Q: What does r²SCAN+rVV10 give for the reaction Hf(NMe2)4 → C8H23HfN4* + H* (by C-H scission; Hf(NMe2)4 = tetrakis(dimethylamido)hafnium) at a full inhibitor layer of methoxytrimethylsilane (bound by SiMe3(OMe) → SiC4H11O* + ½ H2; 2.7 per nm²), less one molecule per cell, on pristine W(110) (1.48 nm² cell)?
A: The Bader charge of the reacting W atom at the transition state is 0.15 e, the Bader charge of the reacting C atom at the transition state is 0.04 e and the Bader charge of the reacting H atom at the transition state is -0.12 e.